skutterudite Co2Ge3S3 was studied in r²SCAN, where its total magnetic moment per atom equals 0.0 μ_B/atom.
TaRhLa2O7 (Imma) was studied in r²SCAN, where its total magnetic moment per atom equals 0.0 μ_B/atom.
Hg22Mg8AgGdTe32 (P-42m) was studied in r²SCAN+rVV10 (remark: the magnetic order is undecided), where its total magnetic moment per atom equals 0.1 μ_B/atom.
NaTl3Ag2Mg2Hg2S10 (C222) was studied in r²SCAN, where its total magnetic moment per atom equals 0.0 μ_B/atom.